{"formula": "V_O + 2F defect close to the orthorhombic Hf0.5Zr0.5O2(100)/amorphous SiO2 interface", "case": "1.9 Å into the a-SiO2 from interface 1", "xc": "HSE", "remark": "one site in one model", "net spin moment (charge state 0) [μB]": 0.00}